Task: estimate the PBEsol result for CaMgGe (F-43m, #216) (remark: without LO-TO splitting).
Answer: maximum zone-center phonon frequency (no LO-TO splitting) 226 cm-1

Q: What does PBEsol give for Na2PtI6 (Fm-3m, #225) (remark: without LO-TO splitting)?
A: The maximum zone-center phonon frequency (no LO-TO splitting) is 190 cm-1.